Simulation summary

When rhombohedral CsRb2Ag3Sb2 in R-3m, rhombohedral is calculated with r2SCAN+rVV10, the mass per unit volume is 5.37 g/cm3, the decomposition energy ΔE_d (compound minus competing phases) is -15 meV atom⁻¹ and the atomisation energy per atom is 2.60 eV/atom.
When Be3GePN5 in Pna21 is calculated with r2SCAN, the mass per unit volume is 3.99 g/cm3, the decomposition energy ΔE_d (compound minus competing phases) is 10 meV atom⁻¹ and the atomisation energy per atom is 5.26 eV/atom.
When rhombohedral Th5N6H2 in R-3m, rhombohedral is calculated with r2SCAN, the mass per unit volume is 9.88 g/cm3, the decomposition energy ΔE_d (compound minus competing phases) is 18 meV atom⁻¹ and the atomisation energy per atom is 6.50 eV/atom.
When Hf2Zr5B4N4 in R-3m is calculated with PBEsol, the mass per unit volume is 8.56 g/cm3, the decomposition energy ΔE_d (compound minus competing phases) is 36 meV atom⁻¹ and the density of states at the Fermi level is 0.26 per eV per atom.
When Hf2Ta8CuC9N2 in R-3m is calculated with r2SCAN, the mass per unit volume is 13.07 g/cm3, the decomposition energy ΔE_d (compound minus competing phases) is 84 meV atom⁻¹, the atomisation energy per atom is 7.95 eV/atom and the density of states at the Fermi level is 0.26 per eV per atom.
When monoclinic Gd2MgHfO6 in P21/m, monoclinic is calculated with r2SCAN, the mass per unit volume is 8.20 g/cm3, the decomposition energy ΔE_d (compound minus competing phases) is 35 meV atom⁻¹ and the atomisation energy per atom is 6.90 eV/atom.
We ran r2SCAN+rVV10 on InAlS2 in C2/c and found that its mass per unit volume is 3.49 g/cm3, its decomposition energy ΔE_d (compound minus competing phases) is 79 meV atom⁻¹ and its atomisation energy per atom is 4.06 eV/atom.
We ran vdW-DF-cx on trigonal LiGe6(BF4)N6F6 in P-3, trigonal and found that its mass per unit volume is 3.62 g/cm3 and its decomposition energy ΔE_d (compound minus competing phases) is 91 meV atom⁻¹.
We ran r2SCAN+rVV10 on monoclinic Cs2Ba2SrO4 in C2/m, monoclinic and found that its mass per unit volume is 5.16 g/cm3, its decomposition energy ΔE_d (compound minus competing phases) is 171 meV atom⁻¹ and its atomisation energy per atom is 4.31 eV/atom.
When orthorhombic Zr2GeSeS4 in Pnma, orthorhombic is calculated with r2SCAN, the mass per unit volume is 3.76 g/cm3, the decomposition energy ΔE_d (compound minus competing phases) is 13 meV atom⁻¹ and the atomisation energy per atom is 5.08 eV/atom.
When rhombohedral Na2GaIO6 in R3, rhombohedral is calculated with r2SCAN, the mass per unit volume is 4.65 g/cm3 and the atomisation energy per atom is 3.70 eV/atom.
We ran r2SCAN on monoclinic Ba2SrMoO6 in P21/c, monoclinic and found that its mass per unit volume is 5.83 g/cm3, its decomposition energy ΔE_d (compound minus competing phases) is -16 meV atom⁻¹ and its atomisation energy per atom is 5.72 eV/atom.
We ran r2SCAN+U on triclinic CaNiP2O7 in P-1, triclinic and found that its mass per unit volume is 3.64 g/cm3 and its decomposition energy ΔE_d (compound minus competing phases) is 5 meV atom⁻¹.
We ran r2SCAN on LuCoO3 perovskite and found that its mass per unit volume is 9.44 g/cm3, its decomposition energy ΔE_d (compound minus competing phases) is 19 meV atom⁻¹ and its atomisation energy per atom is 6.10 eV/atom.
We ran r2SCAN+rVV10 on orthorhombic LiYGeSe4 in Pnma, orthorhombic and found that its mass per unit volume is 4.48 g/cm3, its decomposition energy ΔE_d (compound minus competing phases) is 43 meV atom⁻¹ and its atomisation energy per atom is 4.18 eV/atom.
When rhombohedral SeS in R-3, rhombohedral is calculated with r2SCAN, the mass per unit volume is 3.17 g/cm3, the decomposition energy ΔE_d (compound minus competing phases) is 38 meV atom⁻¹ and the atomisation energy per atom is 2.70 eV/atom. In experiments on SeS (phase not stated), the density is 3.056 g/cm³ (273 K).